First-principles data

We ran DFT (PBEsol) on Sb substituting for Bi in BaInBi4 (space group F-43m) (25% Sb) and found that its R at 589 nm is 68.79 %, its n at 589 nm is 2.364, its optical constant k at λ = 589 nm is 4.356, its n at 193 nm is 0.595 and its optical constant k at λ = 193 nm is 1.904.
When As substituting for Se in MgAg2SnSe4 (space group I-42m) (12.5% As) is calculated with r2SCAN meta-GGA (remark: doubtful: the moment doesn't fit the electron count, so bands are partly filled on this k-mesh), the net magnetic moment of the simulation cell (spin only) is 0.501 μ_B and the maximum local spin moment is 0.144 μ_B.
We ran HSE06 hybrid DFT on Fr5Cl2I3 (space group C2/m) and found that its density ρ is 4.673 g/cm3, its mean NN distance is 3.733 Å, its cell parameter a is 17.87 Å, its cell parameter along the b axis is 5.399 Å, its lattice parameter c is 13.29 Å and its β (conventional cell) is 119.7 deg.
We ran HSE06 hybrid DFT on Ba2AgZn4Al3 (space group P-4m2) and found that its DOS within ~0.4 eV of EF is 0.421 states/eV per atom.
We ran DFT (PBEsol) on Ge substituting for Si (next to 5 Si, 1 V and 4 W) in VWSi4 (space group P4/mmm) (1 in 16) and found that its substitution energy is 0.7 eV.
We ran DFT-LDA on a (101)-oriented Sr2Pd surface (space group I4/mcm) (7.6-Å-thick slab) (remark: doubtful: the cell's symmetry or starting geometry may have kept it from a lower structure) and found that its DOS within ~0.2 eV of EF is 0.650 states/eV per atom.
We ran PET-OMAD-S (machine-learned potential) on a neutral B-site vacancy in BaRu2BP (space group I4mm) (25-atom cell, μi = μi(pure element)) and found that its defect formation energy is 3.0 eV.
When a (11-20)-oriented GaAlNP surface (space group P3m1) (3.5-Å-thick slab) is calculated with PBEsol+D3(BJ), the E_vac − E_CBM is 3.2 eV.
We ran HISS on a (010)-oriented Sr2GeO4 surface (space group Fddd) (10.4-Å-thick slab) and found that its ionization energy is 6.8 eV.
When a (100)-oriented Ra2MgF6 surface (space group I4/mmm) (4.1-Å-thick slab) is calculated with r2SCAN meta-GGA, the E_vac − E_CBM is 1.3 eV.
We ran HSE06 hybrid DFT on N substituting for C in TiSiC2 (space group P-4m2) (1 in 16) and found that its calculated largest Eg near the Fermi energy is 1.558 eV and its calculated HOMO-LUMO gap is 0.000 eV.
We ran r²SCAN+D3(BJ)-ATM on a neutral Zn antisite on the Sb site in Zn2BiSbO6 (space group R-3) (40-atom cell, μi = μi(pure element)) and found that its defect formation energy is 4.0 eV.